neodymium niobium oxide NdNbO4 in I41/a, temperature: 300, grain: 20, mass of: Nd, mass: 244.0 | Boltzmann equation in PET-OMat, on a structure that the potential relaxed and DFT didn't, with Nd's mass set to 244 | average lattice thermal conductivity at room temperature for a grain size of 20 nm (BTE, machine-learning potential, atomic mass of one element changed): 2.17 W/m·K